Computed values

B2GP-PLYP-D3(BJ)//ωB97X-D3(BJ) run on formation of the CO⁺/RuI2(CO)⁻ ion pair in electron collisions with free RuI2(CO)2 molecules (remark: not checked against measurements) finished: reaction threshold energy from thermochemistry at 0 K = 12.71 eV
ωB97M-V//ωB97X-D3(BJ) run on SiH(NH2)2⁺ + NH2⁻ channel in the electron-impact ion-pair dissociation of gas-phase SiH(NH2)3 (remark: not checked against measurements) finished: reaction threshold energy from thermochemistry at 0 K = 9.85 eV
ωB97M-V//ωB97X-D3(BJ) run on gas-phase dissociative electron attachment e⁻ + HfCp(NMe2)3 → HfCp(NMe2)2 + NMe2⁻ (remark: not checked against measurements) finished: reaction threshold energy from thermochemistry at 0 K = 3.46 eV
B2GP-PLYP-D3(BJ)//ωB97X-D3(BJ) run on gas-phase dissociative ionization e⁻ + SiH3(hfac) → SiH3⁺ + hfac + 2 e⁻, hfac: hexafluoroacetylacetonato (remark: not checked against measurements) finished: reaction threshold energy from thermochemistry at 0 K = 12.30 eV